Ag₂RuY₃ (P4/mmm) by DFT-r2SCAN -> real dielectric function ε_1(633 nm) -2.5, imaginary part of the dielectric function at 633 nm 13
Sc6Pt5Ge (P2/m) by DFT-r2SCAN -> real dielectric function ε_1(633 nm) -5.2, imaginary part of the dielectric function at 633 nm 8.7
Zn₄CuHf (P4/mmm) by DFT-r2SCAN -> real dielectric function ε_1(633 nm) -6.0, imaginary part of the dielectric function at 633 nm 16
YNiIn4 (Cmcm) by DFT-r2SCAN -> real dielectric function ε_1(633 nm) -5.7, imaginary part of the dielectric function at 633 nm 28
Ru₄MnZr₅ (P4/mmm) by DFT-r2SCAN -> real dielectric function ε_1(633 nm) 4.0, imaginary part of the dielectric function at 633 nm 23
PtMg₂Sc (Cmcm) by DFT-r2SCAN -> real dielectric function ε_1(633 nm) -7.6, imaginary part of the dielectric function at 633 nm 16
Ir₄RuSc₅ (P4/mmm) by DFT-r2SCAN -> real dielectric function ε_1(633 nm) -8.6, imaginary part of the dielectric function at 633 nm 12
CuNi₄La₂Sb₃ (P4̄m2) by DFT-r2SCAN -> real dielectric function ε_1(633 nm) 1.6, imaginary part of the dielectric function at 633 nm 14